First-principles data

Task: estimate the rev-vdW-DF2 result for pseudomorphic Pb/Nb(100) (remark: the same calculation in r2SCAN+rVV10 missed its lab check on wetting; a layer relaxed to another structure in this method).
Answer: ΔE per atom for adding monolayer 3 from unstrained bulk metal 0.07 eV

Task: estimate the RPBE result for pseudomorphic Ni on Rh(110) (remark: the same calculation in r2SCAN+rVV10 missed its lab check on wetting; two layers have merged into one denser, buckled layer).
Answer: ΔE per atom for adding monolayer 3 from unstrained bulk metal 0.06 eV

Task: estimate the rev-vdW-DF2 result for pseudomorphic Re on clean W-terminated WC(0001) (remark: the same calculation in r2SCAN+rVV10 missed its lab check on wetting).
Answer: ΔE per atom for adding monolayer 3 from unstrained bulk metal 0.28 eV

Q: What does PBEsol give for pseudomorphic Pb/W(100) (remark: the same calculation in r2SCAN+rVV10 missed its lab check on wetting; a layer relaxed to another structure in this method)?
A: The ΔE per atom for adding monolayer 3 from unstrained bulk metal is 0.16 eV.